Computed values

Calculations on an O atom (bonded to 2 In and 1 Ga; 2.96 Å from the defect) at an O vacancy holding two H (charge 0; as two H on metals; the missing O was bonded to 2 In and 1 Zn; nearest metals In at 2.0 Å, In at 2.1 Å, Zn at 2.2 Å, Ga at 2.9 Å and Zn at 3.3 Å) in a-InGaZnO4 model prepared by cooling at 3 K/ps with HSE06 on r²SCAN geometries (remark: such values missed their lab check; a learned potential made the glass) yield a ¹⁷O quadrupole coupling constant (C_Q) of 5.40 MHz.
With HSE06 on r²SCAN+rVV10 geometries, we obtain for a free-standing (-101) film of 8 cation layers cut from monoclinic (P21/c) ZrO2 (at -3% biaxial strain, bare) (remark: not checked against measurements; the k-mesh can miss a band edge) an average ionization potential of the two surfaces of 7.29 eV, a mean of the top- and bottom-surface EAs of 2.08 eV and a computed electronic band gap (counting any surface states) of 5.2 eV.
Calculations on the migration of a substitutional Rh impurity atom into a neighboring V_Al in cubic Al (Fm-3m) (jump vector (0, 0.5, 0.5) in fractional coordinates, jump length 2.83 Å) with RPBE + a wind-force scattering model (remark: the same calculation in r2SCAN missed its lab check) yield a wind effective charge–resistivity product K for current along the hop direction (negative if the atom is pushed with the electrons) of -522 μΩ cm.
Calculations on the first intermediate in the aqueous cleavage of the Si-O bond of Si(OSiH3)2(OCH3)-OSiH3 (a cluster model of SiO2) by HF with H3O⁺ (3 further explicit waters, etchant at 1 mol/L, its parts already together, associative path; at this point: adduct) with B3LYP-D4/C-PCM yield a Si–O distance to the leaving group of 1.663 Å, a new Si–F bond length of 1.713 Å and an angle between the newly formed bond and the leaving-group bond of 93 deg.